InAu7O4 (space group C2/m) was studied in r²SCAN, where its formation energy equals -0.07 eV/atom.

GaAlNP (space group #156) was studied in PBE, where its formation energy equals -0.49 eV/atom.

AlGaP$_{2}$ (aluminum gallium phosphide) (space group #115) was studied in PBEsol, where its formation energy equals -0.49 eV/atom.

Within RPBE, PbSnO$_{2}$S (space group #123) is found to have a formation energy of -0.72 eV/atom.

HfGeTi2O8 (space group P2) was studied in PBEsol, where its formation energy equals -2.90 eV/atom.

Within PET-OMat-S (machine-learned potential), MoNbSi$_{2}$ (molybdenum niobium silicide) (space group #166) is found to have a formation energy of 0.00 eV/atom.

the Nb-Mn-Co-Al compound NbMnCoAl (space group #216) was studied in PBEsol, where its formation energy equals -0.36 eV/atom.

RbLiTaNbO$_{6}$ (space group #160) was studied in PBEsol, where its formation energy equals -2.59 eV/atom.

Within r²SCAN, WSeO$_{6}$ (space group #99) (remark: doubtful: it includes the strain energy of another functional's geometry) is found to have a formation energy of -1.15 eV/atom.

Within vdW-DF2, AuMnSb (gold manganese antimonide) (space group #129) (remark: doubtful: it includes the strain energy of another functional's geometry) is found to have a formation energy of 0.32 eV/atom.

Within PBE, Sr2ZrHfO6 (space group P4/mmm) is found to have a formation energy of -3.32 eV/atom.

Within r²SCAN, Ru$_{4}$Ge$_{3}$Sn (space group #146) (remark: doubtful: it includes the strain energy of another functional's geometry) is found to have a formation energy of -0.19 eV/atom.